Formula, Space group, Functional, Remark, Formation energy [eV per atom]
trigonal BeCdPb2Se4, #156, r²SCAN, -, -0.5
triclinic C10H12N2Se4, #2, r2SCAN+D3(BJ), doubtful: it includes the strain energy of another functional's geometry, 0.0
orthorhombic CuW, #51, HSE, -, 0.5
orthorhombic Pt3NiSe4, #69, r²SCAN, -, -0.3
tetragonal Al4In2LuY, #123, HSE, -, -0.4
triclinic C16H11ISe, #1, r2SCAN-L, doubtful: it includes the strain energy of another functional's geometry, 0.0
tetragonal RuMnGdGe2, #119, r²SCAN, doubtful: it includes the strain energy of another functional's geometry, -0.7
tetragonal Ga2CuIr4Mn, #123, GGA-PBEsol, -, -0.2
monoclinic MnTi4Se8, #12, SOGGA, doubtful: it includes the strain energy of another functional's geometry, -1.1
orthorhombic Au5Ir, #65, GGA-PBEsol, -, 0.2
Tl2RuCl2Br4, C2/m, r²SCAN, -, -0.9
tetragonal Ga2IrFeLa, #119, MACE-MPA-0 (machine-learned potential), doubtful: it relaxed to a cell whose proportions differ from the given one's by over 8%, -0.5
cubic GaNi2S4, #227, r²SCAN, -, -0.5
orthorhombic CuCo2Mg2O5, #38, r²SCAN, -, -1.5
tetragonal GaPt2Zr, #131, MS1, doubtful: it includes the strain energy of another functional's geometry, -0.8
orthorhombic Ni6RhMn, #69, GGA-PBEsol, -, 0.0
SmNiO3, Pm-3m, GGA-PBEsol, -, -2.0
Ni5SnS2, I4/mmm, r2SCAN+rVV10, -, -0.4
La3Au2, I4/mmm, MS1, -, -0.7
V2Se5, Pmmn, LDA, doubtful: it includes the strain energy of another functional's geometry, -0.2
tetragonal Pd5Pt2Fe7, #123, AM05, doubtful: it includes the strain energy of another functional's geometry, -0.1
orthorhombic ZnPdCoO4, #74, BEEF-vdW, doubtful: it includes the strain energy of another functional's geometry, -0.9
orthorhombic SnBa3O4, #38, r²SCAN, -, -2.5
InAlNSb, P21/m, PET-OMat-S (machine-learned potential), -, -0.2